At the DFT (PBEsol) level, Au_Co in tetragonal Al₃Pd₂Co (No. 123) (1 in 4) (remark: doubtful) shows a net spin magnetisation per cell of 1.345 Bohr magnetons. According to r2SCAN+D3(BJ)-ATM, Ru_Ta in M'-TaYO₄ (1 in 4) has a net spin magnetisation per cell of 3 Bohr magnetons. At the DFT (r2SCAN) level, neutral Se_Fe in monoclinic FeSeO₃F (No. 14) (48-atom cell) (remark: not the ground state) shows a net spin magnetisation per cell of 34 Bohr magnetons and a largest on-site spin moment of 4.041 Bohr magnetons. According to DFT (PBEsol), C_N in hexagonal La₄NS₃Cl₃ (No. 186) (1 in 4) has a net spin magnetisation per cell of 1 Bohr magnetons and a largest on-site spin moment of 0.506 Bohr magnetons. At the DFT (PBEsol) level, N substituting for O (site 3 of 3) in a sheet of NpSeO5 (5% N) shows a net spin magnetisation per cell of 3 Bohr magnetons and a largest on-site spin moment of 0.760 Bohr magnetons. At the mBJ level, a neutral Ge vacancy (site 2 of 2) in ZrTiGe2O8 (P2) (24-atom cell) shows a net spin magnetisation per cell of 4 Bohr magnetons and a largest on-site spin moment of 0.767 Bohr magnetons. According to r2SCAN+D3(BJ), As_Se (site 4 of 4) in trigonal ZrSSe (No. 156) (25% As) (remark: doubtful) has a net spin magnetisation per cell of 0.094 Bohr magnetons and a largest on-site spin moment of 0.056 Bohr magnetons. According to DFT (PBEsol), O_F (site 6 of 6) in a sheet of V₂CuF₁₂ (8.33% O) has a net spin magnetisation per cell of 2 Bohr magnetons and a largest on-site spin moment of 1.001 Bohr magnetons. At the DFT (r2SCAN) level, Fe_Sn in triclinic SnAg₂BaSe₃Te (No. 1) (1 in 4) (remark: doubtful: the moment doesn't fit the electron count, so bands are partly filled on this k-mesh) shows a net spin magnetisation per cell of 4.856 Bohr magnetons and a largest on-site spin moment of 3.681 Bohr magnetons. At the DFT (r2SCAN) level, Ta_Y in y-Y₂Si₂O₇ (1 in 8) shows a net spin magnetisation per cell of 2 Bohr magnetons. According to DFT (PBEsol), Pd_Ca in scheelite-type MoCaO₄ (1 in 4) has a net spin magnetisation per cell of 2 Bohr magnetons and a largest on-site spin moment of 1.198 Bohr magnetons. At the OFR2 level, Hg_Ga in monoclinic GaInSe₃ (No. 12) (1 in 6) (remark: doubtful: the moment doesn't fit the electron count, so bands are partly filled on this k-mesh) shows a net spin magnetisation per cell of 0.549 Bohr magnetons and a largest on-site spin moment of 0.101 Bohr magnetons. At the DFT (r2SCAN) level, neutral v_Mo in orthorhombic MoYN₃ (No. 40) (30-atom cell) (remark: doubtful) shows a net spin magnetisation per cell of 2 Bohr magnetons. According to DFT (PBEsol), W_Ni in cubic Ni₂SiO₄ (No. 227) (25% W) (remark: doubtful: the moment doesn't fit the electron count, so bands are partly filled on this k-mesh) has a net spin magnetisation per cell of 4.404 Bohr magnetons and a largest on-site spin moment of 1.111 Bohr magnetons. At the HISS level, S_Cl (site 2 of 2) in triclinic HgTi₂Cl₄ (No. 2) (1 in 16) shows a net spin magnetisation per cell of 1 Bohr magnetons and a largest on-site spin moment of 1.487 Bohr magnetons. According to DFT (PBEsol), neutral Rh_Ga in cubic GaRh₄LiO₈ (No. 216) (56-atom cell) has a net spin magnetisation per cell of 2 Bohr magnetons and a largest on-site spin moment of 1.262 Bohr magnetons. According to LAK, Cl substituting for S (site 3 of 3) in RbTlS5 (Cm) (1 in 20) has a net spin magnetisation per cell of 1 Bohr magnetons and a largest on-site spin moment of 0.239 Bohr magnetons. According to DFT (PBEsol), Ni_W in 2H-WTe₂ (1 in 8) (remark: doubtful: the moment doesn't fit the electron count, so bands are partly filled on this k-mesh) has a net spin magnetisation per cell of 0.933 Bohr magnetons and a largest on-site spin moment of 0.297 Bohr magnetons. According to DFT (PBEsol), neutral v_Br in hexagonal LaBr₃ (24-atom cell) has a net spin magnetisation per cell of 1 Bohr magnetons and a largest on-site spin moment of 0.138 Bohr magnetons. At the MS0 level, neutral Liᵢ in cubic NiUBa₂O₆ (No. 225) (40-atom cell) shows a net spin magnetisation per cell of 9 Bohr magnetons and a largest on-site spin moment of 1.647 Bohr magnetons. At the MS1 level, neutral v_P (site 1 of 2) in monoclinic GaInPAs (No. 3) (24-atom cell) (remark: doubtful) shows a net spin magnetisation per cell of 0.457 Bohr magnetons and a largest on-site spin moment of 0.084 Bohr magnetons. At the DFT (PBEsol) level, Ru_Pd in L12 Pd₃Fe (No. 221) (1 in 24) (remark: doubtful) shows a net spin magnetisation per cell of 33.33 Bohr magnetons. At the r2SCAN+D3(BJ) level, Te substituting for Ga in wurtzite GaAs (P63mc) (1 in 18) shows a net spin magnetisation per cell of 1 Bohr magnetons and a largest on-site spin moment of 0.245 Bohr magnetons. At the DFT (PBEsol) level, a neutral Pb-on-Te antisite (site 2 of 2) in Pb4SeTe3 (Cmmm) (32-atom cell) (remark: doubtful: the moment doesn't fit the electron count, so bands are partly filled on this k-mesh) shows a net spin magnetisation per cell of 0.625 Bohr magnetons and a largest on-site spin moment of 0.131 Bohr magnetons. According to DFT (r2SCAN), In_Ge in thortveitite-type Sc₂Ge₂O₇ (1 in 6) has a net spin magnetisation per cell of 1 Bohr magnetons and a largest on-site spin moment of 0.578 Bohr magnetons. According to AM05, a neutral In vacancy in InAl3P3Sb (R3m) (32-atom cell) (remark: doubtful: the moment doesn't fit the electron count, so bands are partly filled on this k-mesh) has a net spin magnetisation per cell of 0.777 Bohr magnetons and a largest on-site spin moment of 0.193 Bohr magnetons. At the r2SCAN+rVV10 level, a neutral F vacancy in K2PdF6 (P-3m1) (27-atom cell) shows a net spin magnetisation per cell of 1 Bohr magnetons and a largest on-site spin moment of 0.558 Bohr magnetons. According to HSE12s, Zr_V (site 1 of 4) in monoclinic V₄CaO₁₀ (No. 6) (1 in 8) (remark: doubtful: the result may have an error that comes from the set-up or the analysis) has a net spin magnetisation per cell of 1 Bohr magnetons. According to DFT (r2SCAN), Rb_Ba (8-fold site) in rhombohedral IrBa₄O₆ (No. 167) (1 in 16) has a net spin magnetisation per cell of 5 Bohr magnetons and a largest on-site spin moment of 0.699 Bohr magnetons. According to PBEsol+SOC, Fe_Mg in chalcopyrite MgSiAs₂ (1 in 10) has a net spin magnetisation per cell of 3.997 Bohr magnetons, a largest on-site spin moment of 3.158 Bohr magnetons and a highest atom-resolved orbital moment mL in absolute value of 0.054 Bohr magnetons. According to TASK, Li_Cd in trigonal HgCdMg₂Se₄ (No. 156) (1 in 4) (remark: doubtful: the moment doesn't fit the electron count, so bands are partly filled on this k-mesh) has a net spin magnetisation per cell of 0.569 Bohr magnetons and a largest on-site spin moment of 0.060 Bohr magnetons. At the r2SCAN+rVV10 level, neutral Pb_Se (site 3 of 4) in triclinic Pb₇MgSe₈ (No. 2) (32-atom cell) shows a net spin magnetisation per cell of 2 Bohr magnetons and a largest on-site spin moment of 0.445 Bohr magnetons.